With GFN1-xTB (tight binding), we obtain for Al₄InP₃As₂ in I4̄m2, tetragonal a lowest optical-branch frequency at the BZ center (negative for an imaginary mode) of 17.32 cm-1.
With r2SCAN+D3(BJ), we obtain for AlAu₂Ca in R3̄m, rhombohedral (remark: doubtful: it includes the strain energy of another functional's geometry) a formation energy from the elements of -0.7 eV per atom.